Simulation summary

[GGA-PBEsol] molybdenum monoarsenide [P63/mmc, #194]: atomic volume = 15.8 Å3/atom